Simulation summary

| Crystal | Symmetry | System | Functional | Computed width of the largest electronic gap close to EF [eV] | Computed occupied-unoccupied gap [eV] |
|---|---|---|---|---|---|
| Ge3Si | P3m1 | point defect Al(Ge) (site 6 of 9), 1/27 substitution | r²SCAN | 0.272 | 0.000 |
| AlN4Sc3 | C2/m | - | HSE06+D3(BJ) | 1.334 | 1.334 |